Formula & Space group & System & Functional & Result \\
\hline
WHfS3Te & #156 & external pressure of 1.5 GPa & r2SCAN+rVV10 & density of states within about 0.2 eV of the Fermi level 0.384 states/eV per atom \\
Na6ZnSn2 & #12 & - & optB88-vdW & density of states within about 0.2 eV of the Fermi level 0.106 states/eV per atom \\
Ag2AuSn & #216 & - & LDA & density of states within about 0.2 eV of the Fermi level 0.232 states/eV per atom; mean Fermi velocity 10.37 10⁵ m/s \\
AgAu3InBi & #187 & - & PBEsol & density of states within about 0.2 eV of the Fermi level 0.362 states/eV per atom \\
NbMoS4 & #187 & external pressure of 1.5 GPa & RPBE & density of states within about 0.2 eV of the Fermi level 0.428 states/eV per atom \\
niobium dicarbide & #191 & - & WC & density of states within about 0.2 eV of the Fermi level 0.452 states/eV per atom; mean Fermi velocity 8.152 10⁵ m/s \\
ordered PdGe0.5Si0.5 & #31 & -2% (010) biaxial strain & PBE & density of states within about 0.2 eV of the Fermi level 0.225 states/eV per atom \\
Ag2AuAl & #156 & external pressure of 2.5 GPa & BLYP & density of states within about 0.2 eV of the Fermi level 0.218 states/eV per atom \\
PtNiGe2 & Pmc21 & - & PBEsol & density of states within about 0.2 eV of the Fermi level 0.286 states/eV per atom \\
VTaSi2 & #47 & - & LDA & density of states within about 0.2 eV of the Fermi level 0.582 states/eV per atom \\
Fe2CoNi & #10 & -2% [010] uniaxial strain & PBEsol & density of states within about 0.2 eV of the Fermi level 1.012 states/eV per atom; mean Fermi velocity 2.692 10⁵ m/s; spin polarisation near the Fermi level -60.03 %; largest spin moment on one atom 2.530 μB; energy relative to the unstrained cell 0.488 meV/atom; uniaxial stress, positive in tension -0.058 GPa \\
PtCu4 & R-3m & +1% biaxial strain in the (0001) plane & rSCAN & density of states within about 0.2 eV of the Fermi level 0.328 states/eV per atom \\